First-principles data

## the gas-phase reaction SiF3(dmae) → SiF3 + dmae, dmae: 2-dimethylaminoethoxo
a collision-limit estimate on ωB97M(2)//PBE0-D3(BJ) results
remark: not checked against measurements
log10 k∞ (s⁻¹), upper bound, 200 °C: -39.3
log10 k∞ (s⁻¹), upper bound, 300 °C: -28.8
log10 k∞ (s⁻¹), upper bound, 400 °C: -21.4

## clean TiN(100) surface, RuO4 adsorbed on a full inhibitor layer of butylphosphonic acid (bound by BuPO3H2 → PC4H10O3* + ½ H2; 5.6 per nm²), 1.78 nm² slab cell, gas phase at 10 Pa
transition-state theory on r²SCAN+rVV10 results
remark: not checked against measurements; the adsorbed precursor is ionized, so this holds only at about one per cell; with estimated vibrations
log10 of the equilibrium fractional coverage by the intact molecule at 250 °C, ignoring reactions: -4.1

## (La, Nb) co-doped monoclinic HfO2 (P21/c) with 3.12% La and 3.12% Nb on the cation sites, 0 GPa, Hf30LaNbO64 quasirandom supercell, single configuration
DFT (PBEsol) results
remark: not checked against measurements
energy difference from the polar Pca2_1 phase, E − E(Pca2_1): -50.6 meV per formula unit

## HfC (Fm-3m), Cu migration by the vacancy mechanism, on Hf's site, paired with a vacancy of Hf
r2SCAN meta-GGA results
remark: this method missed its lab check; a lower path may be missing
extrinsic diffusion activation energy (fixed vacancy concentration): 2.07 eV

## D023 zirconium trialuminide, orientation-averaged, single crystal, fully diffuse surfaces, D0₂₃ structure
r²SCAN + a Boltzmann size-effect model results
remark: not checked against measurements; its bulk resistivity comes from a calculation that missed its lab check
resistivity at 295 K for a film thickness of 5 nm: 30.3 uOhm cm
resistivity at 295 K for a film thickness of 10 nm: 21.2 uOhm cm
resistivity at 295 K for a film thickness of 20 nm: 16.1 uOhm cm
resistivity at 295 K for a film thickness of 50 nm: 12.9 uOhm cm

## thermal ALD of TiAl on Al-terminated γ-TiAl(110) from TiCpCl3, then Al(CH3)3, then H2, doses: 10 Pa for 2 s then 100 Pa for 10 s then 100 Pa for 10 s, with 5 s purges
a mean-field microkinetic model on rev-vdW-DF2 (worse than guessing on published processes) results
remark: this model missed its lab check; the model has no sink for the precursor's carbon, so any that stays limits growth; saturation is unsure, as dense layers rebuild the surface; no growth of TiAl, with solid TiC favoured; that may be false, as this functional puts deposition too far uphill; not yet steady
net growth per cycle of aluminum at a deposition temperature of 300 °C: 0.030 atoms/nm²
net growth per cycle of titanium at a deposition temperature of 300 °C: 0.00 atoms/nm²

## aluminum (Fm-3m), free-standing 1.27 nm diameter [111] nanowire, 55 atoms per period
PBEsol on rescaled r²SCAN geometries results
Fermi-level DOS per atom: 0.419 states/(eV atom)

## loss of one H atom from adsorbed SiH2CH3 to the surface, forming SiHCH3* and H*, on Si-terminated NiSi2(111)
RPBE//rev-vdW-DF2 results
activation energy from the adsorbed reactant: 0.85 eV